Computed values

| Crystal | Case | Functional | Remark | Segregation-induced change in GB specific resistance [fΩ m²] | Area-specific resistance [fΩ m²] | Mean electron reflection probability [%] | Landauer conductance per unit area [×10¹⁵ S/m²] |
|---|---|---|---|---|---|---|---|
| Ru at the Σ3 (112)[1-10] coherent twin boundary in bcc Mo | substitutional (Mo replaced), solute loading 1.37 atoms per nm² | LAK + Landauer transport | the same calculation in r2SCAN missed its lab check on pure metals' clean boundaries; may not be converged | 0.003 | 0.679 | 43.9 | 0.6467 |
| Ta at a (10-13)[1-210] STGB in hcp Ru | substitutional (Ru replaced), solute loading 4.5 atoms per nm² | PBEsol + Landauer transport | the same calculation in r2SCAN missed its lab check on pure metals' clean boundaries; may not be converged | 0.172 | 0.493 | 46.3 | 0.9392 |
| interstitial C at the asymmetric 52.2° grain boundary (3 -4 0)/(2 -11 10) (Σ75) in fcc Cu | site ranked 64 of 70 from the most stable by a learned potential, 1.04 solute atoms per nm² | LAK + Landauer transport | the same calculation in r2SCAN missed its lab check on pure metals' clean boundaries; may depend on the cell's size; may not be converged | 0.070 | 0.272 | 24.1 | 0.8852 |